| crystal | system | functional | remark | result |
|---|---|---|---|---|
| the aqueous equilibrium [As(OH)3] + C6H6O2 ⇌ [As(C6H4O2)(OH)] + 2 H2O | ligand, in any protonation state: catecholate | PBE0-D3(BJ)/SMD//B3LYP-D4 with 12 explicit outer waters | not checked against measurements, and ωB97M-V/SMD's mean absolute error on binding constants is 1.8 log units; a structure keeps a stray imaginary mode | log_10 K (25 °C) -1.4 |
| aqueous-phase ligand substitution step [WO2(C2H3O2)(OH)3]²⁻ + C2H4O2 ⇄ [WO2(C2H3O2)2(OH)2]²⁻ + H2O | ligand, in any protonation state: acetate | ωB97M-V/SMD//B3LYP-D4 with no outer waters | not checked against measurements, and ωB97M-V/SMD's mean absolute error on binding constants is 8.1 log units | log_10 K (25 °C) 3.7; standard-state reaction Gibbs free energy (25 °C) -20.9 kJ mol⁻¹ |
| aqueous equilibrium [NbF5(OH)]⁻ + HF ⇌ [NbF6(H2O)]⁻ | - | PBE0-D3(BJ)/SMD//B3LYP-D4 with 12 explicit outer waters | not checked against measurements, and ωB97M-V/SMD's mean absolute error on binding constants is 1.8 log units | log_10 K (25 °C) -2.1 |
| the aqueous equilibrium [TiF(OH)(H2O)4]²⁺ + HF ⇌ [TiF2(H2O)4]²⁺ + H2O | - | ωB97M-V/SMD//B3LYP-D4 with 12 explicit outer waters | not checked against measurements, and ωB97M-V/SMD's mean absolute error on binding constants is 1.8 log units; a structure keeps a stray imaginary mode | log_10 K (25 °C) 0.8; standard-state reaction Gibbs free energy (25 °C) -4.3 kJ mol⁻¹ |
| aqueous-phase ligand substitution step [SnF2(OH)4]²⁻ + HF ⇄ [SnF3(OH)3]²⁻ + H2O | - | DLPNO-CCSD(T)/CBS//B3LYP-D4 plus ωB97M-V/SMD solvation with no outer waters | not checked against measurements, and ωB97M-V/SMD's mean absolute error on binding constants is 8.1 log units | log_10 K (25 °C) 9.8 |
| TaO(OH)3(H2O)2 + C4H6O5 = Ta(C4H4O5)(OH)3(H2O) + 2 H2O (aqueous) | ligand, in any protonation state: L-malate | DLPNO-CCSD(T)/CBS//B3LYP-D4 plus ωB97M-V/SMD solvation with no outer waters | not checked against measurements, and ωB97M-V/SMD's mean absolute error on binding constants is 8.1 log units | log_10 K (25 °C) 7.6 |
| the aqueous equilibrium [Hf(OH)6]²⁻ + C2H2O4 ⇌ [Hf(C2O4)(OH)4]²⁻ + 2 H2O | ligand, in any protonation state: oxalate | ωB97M-V/SMD//B3LYP-D4 with no outer waters | not checked against measurements, and ωB97M-V/SMD's mean absolute error on binding constants is 8.1 log units | log_10 K (25 °C) 26.4; standard-state reaction Gibbs free energy (25 °C) -150.7 kJ mol⁻¹ |
| reaction [TeO(OH)5]⁻ + H2O2 ⇌ [TeO(HO2)(OH)4]⁻ + H2O in aqueous solution | ligand, in any protonation state: peroxide | DLPNO-CCSD(T)/CBS//B3LYP-D4 plus ωB97M-V/SMD solvation with no outer waters | not checked against measurements, and ωB97M-V/SMD's mean absolute error on binding constants is 8.1 log units | log_10 K (25 °C) -0.5 |
| aqueous-phase ligand substitution step [Hf(OH)6]²⁻ + H2O2 ⇄ [Hf(O2)(OH)4(H2O)]²⁻ + H2O | ligand, in any protonation state: peroxide | r²SCAN-D4/SMD//B3LYP-D4 with 12 explicit outer waters | not checked against measurements, and ωB97M-V/SMD's mean absolute error on binding constants is 1.8 log units; a structure keeps a stray imaginary mode | log_10 K (25 °C) 6.1 |
| ligand exchange reaction [TiO(H2O)5]²⁺ + C3H4O4 → [TiO(C3H4O4)(H2O)4]²⁺ + H2O in water | ligand, in any protonation state: malonate | DLPNO-CCSD(T)/CBS//B3LYP-D4 plus ωB97M-V/SMD solvation with no outer waters | not checked against measurements, and ωB97M-V/SMD's mean absolute error on binding constants is 8.1 log units | log_10 K (25 °C) -4.1 |
| the aqueous equilibrium [Ti(OH)4(H2O)2] + C5H9NO4 ⇌ [Ti(C5H7NO4)(OH)2(H2O)] + 3 H2O | ligand, in any protonation state: L-glutamate | ωB97M-V/SMD//B3LYP-D4 with no outer waters | not checked against measurements, and ωB97M-V/SMD's mean absolute error on binding constants is 8.1 log units | log_10 K (25 °C) 8.8; standard-state reaction Gibbs free energy (25 °C) -50.5 kJ mol⁻¹ |
| reaction [SbF(OH)3]⁻ + HF ⇌ [SbF2(OH)2]⁻ + H2O in aqueous solution | - | LC-ωPBE-D3(BJ)/SMD//B3LYP-D4 with no outer waters | not checked against measurements, and ωB97M-V/SMD's mean absolute error on binding constants is 8.1 log units | log_10 K (25 °C) 10.3 |
| the aqueous equilibrium [AsO2(OH)2]⁻ + C2H2O4 ⇌ [As(C2O4)(OH)4]⁻ | ligand, in any protonation state: oxalate | ωB97M-V/SMD//B3LYP-D4 with 12 explicit outer waters | not checked against measurements, and ωB97M-V/SMD's mean absolute error on binding constants is 1.8 log units | log_10 K (25 °C) 0.6; standard-state reaction Gibbs free energy (25 °C) -3.3 kJ mol⁻¹ |
| aqueous equilibrium [NbO(OH)4(H2O)]⁻ + C6H6O2 ⇌ [NbO(C6H4O2)(OH)2(H2O)]⁻ + 2 H2O | ligand, in any protonation state: catecholate | PBE0-D3(BJ)/SMD//B3LYP-D4 with 12 explicit outer waters | not checked against measurements, and ωB97M-V/SMD's mean absolute error on binding constants is 1.8 log units | log_10 K (25 °C) 9.6 |
| reaction [VOF3(OH)(H2O)]⁻ + HF ⇌ [VOF4(H2O)]⁻ + H2O in aqueous solution | - | ωB97M-V/SMD//B3LYP-D4 with no outer waters | not checked against measurements, and ωB97M-V/SMD's mean absolute error on binding constants is 8.1 log units | log_10 K (25 °C) 7.0; standard-state reaction Gibbs free energy (25 °C) -40.1 kJ mol⁻¹ |
| complexation reaction [NbO(OH)3(H2O)2] + H4SiO4 ⇌ [NbO(H3SiO4)(OH)2(H2O)2] + H2O in aqueous medium | ligand, in any protonation state: silicate | DLPNO-CCSD(T)/CBS//B3LYP-D4 plus ωB97M-V/SMD solvation with no outer waters | not checked against measurements, and ωB97M-V/SMD's mean absolute error on binding constants is 8.1 log units | log_10 K (25 °C) 3.0 |
| the aqueous equilibrium [VO(O2)(H2O)4]⁺ + H2O2 ⇌ [VO(H2O2)(O2)(H2O)3]⁺ + H2O | ligand, in any protonation state: peroxide | ωB97M-V/SMD//B3LYP-D4 with 12 explicit outer waters plus a DLPNO-CCSD(T) correction found without them | not checked against measurements, and ωB97M-V/SMD's mean absolute error on binding constants is 1.8 log units | log_10 K (25 °C) -1.4 |
| reaction [NbO(OH)3(H2O)2] + HSO4⁻ + H⁺ ⇌ [Nb(SO4)(OH)3(H2O)2] + H2O in aqueous solution | ligand, in any protonation state: sulfate | r²SCAN-D4/SMD//B3LYP-D4 with no outer waters and a literature proton hydration energy | not checked against measurements, and ωB97M-V/SMD's mean absolute error on binding constants is 8.1 log units | log_10 K (25 °C) 3.9 |
| MoO2(OH)2(H2O) + C6H6O = MoO2(C6H5O)(OH)(H2O)2 (aqueous) | ligand, in any protonation state: phenolate | ωB97M-V/SMD//B3LYP-D4 with no outer waters | not checked against measurements, and ωB97M-V/SMD's mean absolute error on binding constants is 8.1 log units | log_10 K (25 °C) -3.1; standard-state reaction Gibbs free energy (25 °C) 17.9 kJ mol⁻¹ |
| the aqueous equilibrium [Zr(OH)4(H2O)2] + C2H4O3 ⇌ [Zr(C2H2O3)(OH)2(H2O)3] + H2O | ligand, in any protonation state: glycolate | ωB97M-V/SMD//B3LYP-D4 with no outer waters | not checked against measurements, and ωB97M-V/SMD's mean absolute error on binding constants is 8.1 log units | log_10 K (25 °C) 5.8; standard-state reaction Gibbs free energy (25 °C) -33.3 kJ mol⁻¹ |
| complexation reaction [Sn(OH)4(H2O)2] + C2H4O2 ⇌ [Sn(C2H3O2)(OH)3(H2O)2] + H2O in aqueous medium | ligand, in any protonation state: acetate | ωB97M-V/SMD//B3LYP-D4 with 12 explicit outer waters | not checked against measurements, and ωB97M-V/SMD's mean absolute error on binding constants is 1.8 log units | log_10 K (25 °C) 4.0; standard-state reaction Gibbs free energy (25 °C) -22.8 kJ mol⁻¹ |
| the aqueous equilibrium [B(OH)3] + C2H2O4 ⇌ [B(C2O4)(OH)(H2O)] + H2O | ligand, in any protonation state: oxalate | ωB97M-V/SMD//B3LYP-D4 with 12 explicit outer waters plus a DLPNO-CCSD(T) correction found without them | not checked against measurements, and ωB97M-V/SMD's mean absolute error on binding constants is 1.8 log units; a species often fell apart among outer waters | log_10 K (25 °C) 1.3 |
| the aqueous equilibrium [MoOF3(OH)(H2O)] + HF ⇌ [MoOF4(H2O)] + H2O | - | PBE0-D3(BJ)/SMD//B3LYP-D4 with 12 explicit outer waters | not checked against measurements, and ωB97M-V/SMD's mean absolute error on binding constants is 1.8 log units; a species often fell apart among outer waters | log_10 K (25 °C) -3.8 |
| aqueous equilibrium [Zr(OH)2(H2O)6]²⁺ + Cl⁻ + H⁺ ⇌ [ZrCl(OH)(H2O)6]²⁺ + H2O | - | r²SCAN-D4/SMD//B3LYP-D4 with no outer waters and a literature proton hydration energy | not checked against measurements, and ωB97M-V/SMD's mean absolute error on binding constants is 8.1 log units | log_10 K (25 °C) 6.2 |
| reaction of [SnCl3(OH)3]²⁻ with Cl⁻ and H⁺ in water to give [SnCl4(OH)2]²⁻ and H2O | - | PBE0-D3(BJ)/SMD//B3LYP-D4 with 12 explicit outer waters | not checked against measurements, and ωB97M-V/SMD's mean absolute error on binding constants is 1.8 log units | log_10 K (25 °C) 0.5 |
| complexation reaction [Hf(OH)4(H2O)2] + NH2OH ⇌ [Hf(NH2O)(OH)3(H2O)2] + H2O in aqueous medium | ligand, in any protonation state: hydroxylamine | PBE0-D3(BJ)/SMD//B3LYP-D4 with no outer waters | not checked against measurements, and ωB97M-V/SMD's mean absolute error on binding constants is 8.1 log units | log_10 K (25 °C) 2.6 |
| aqueous-phase conversion of [TiO(OH)4]²⁻ to [TiO(C3H2O4)(OH)2]²⁻ with uptake of one C3H4O4 and release of 2 H2O | ligand, in any protonation state: malonate | LC-ωPBE-D3(BJ)/SMD//B3LYP-D4 with no outer waters | not checked against measurements, and ωB97M-V/SMD's mean absolute error on binding constants is 8.1 log units | log_10 K (25 °C) 21.9 |
| formation of [Hf(H3SiO4)(OH)(H2O)5]²⁺ from [Hf(OH)2(H2O)6]²⁺ and H4SiO4 with release of 2 H2O in aqueous solution | ligand, in any protonation state: silicate | ωB97M-V/SMD//B3LYP-D4 with no outer waters | not checked against measurements, and ωB97M-V/SMD's mean absolute error on binding constants is 8.1 log units | log_10 K (25 °C) 4.4; standard-state reaction Gibbs free energy (25 °C) -25.4 kJ mol⁻¹ |
| the aqueous equilibrium [Hf(OH)6]²⁻ + H3PO4 ⇌ [Hf(HPO4)(OH)4(H2O)]²⁻ + H2O | ligand, in any protonation state: phosphate | ωB97M-V/SMD//B3LYP-D4 with 12 explicit outer waters plus a DLPNO-CCSD(T) correction found without them | not checked against measurements, and ωB97M-V/SMD's mean absolute error on binding constants is 1.8 log units; a structure keeps a stray imaginary mode | log_10 K (25 °C) 14.4 |
| aqueous speciation reaction [MoOCl(OH)2(H2O)2] + Cl⁻ + H⁺ = [MoOCl2(OH)(H2O)2] + H2O | - | r²SCAN-D4/SMD//B3LYP-D4 with 12 explicit outer waters | not checked against measurements, and ωB97M-V/SMD's mean absolute error on binding constants is 1.8 log units | log_10 K (25 °C) -2.0 |
| TaO(OH)3(H2O)2 + C4H7NO4 = Ta(C4H5NO4)(OH)3 + 3 H2O (aqueous) | ligand, in any protonation state: L-aspartate | DLPNO-CCSD(T)/CBS//B3LYP-D4 plus ωB97M-V/SMD solvation with no outer waters | not checked against measurements, and ωB97M-V/SMD's mean absolute error on binding constants is 8.1 log units | log_10 K (25 °C) 7.2 |
| the aqueous equilibrium [TiO(OH)4]²⁻ + H3PO4 ⇌ [Ti(PO4)(OH)3(H2O)]²⁻ + H2O | ligand, in any protonation state: phosphate | r²SCAN-D4/SMD//B3LYP-D4 with 12 explicit outer waters | not checked against measurements, and ωB97M-V/SMD's mean absolute error on binding constants is 1.8 log units | log_10 K (25 °C) 10.3 |